DFT results

2H-TaS2 [P63/mmc]
functional: r2SCAN+rVV10
mean electron effective mass: 2.50 electron masses

calcium iridium oxide CaIr2O6 [No. 162]
functional: r2SCAN
mean electron effective mass: 3.70 electron masses

potassium gold iodide K4AuI3 [No. 65]
functional: r2SCAN+rVV10
mean electron effective mass: 0.64 electron masses

erbium vanadium fluoride ErVF6 [No. 225]
functional: r2SCAN+U
mean electron effective mass: 5.90 electron masses

C4H5ErN2O7S [No. 14]
functional: r2SCAN+rVV10
mean electron effective mass: 14.00 electron masses

LaOS [I4/mmm]
functional: r2SCAN
mean electron effective mass: 1.10 electron masses

lanthanum cobalt bromide La6CoBr10 [No. 2]
functional: r2SCAN+rVV10
mean electron effective mass: 12.00 electron masses

BaHoIO6 [No. 149]
functional: r2SCAN
mean electron effective mass: 0.62 electron masses

YIn(AsO4)2 [I-4m2]
functional: r2SCAN
mean electron effective mass: 0.38 electron masses

CsLaCuO3 [C2/m]
functional: r2SCAN
mean electron effective mass: 1.90 electron masses

potassium lead oxide K4PbO4 [No. 2]
functional: r2SCAN
mean electron effective mass: 0.59 electron masses

C8H5N5 [No. 2]
functional: r2SCAN+rVV10
mean electron effective mass: 6.40 electron masses

rubidium lanthanum fluoride RbLa3F10 [No. 225]
functional: r2SCAN
mean electron effective mass: 4.30 electron masses

sodium silver gallium chloride NaAgGaCl5 [No. 15]
functional: r2SCAN+rVV10
mean electron effective mass: 0.50 electron masses

thallium titanium fluoride Tl2TiF6 [No. 164]
functional: r2SCAN
mean electron effective mass: 18.00 electron masses

Tl2HgSiSe4 [No. 121]
functional: r2SCAN+rVV10
mean electron effective mass: 0.51 electron masses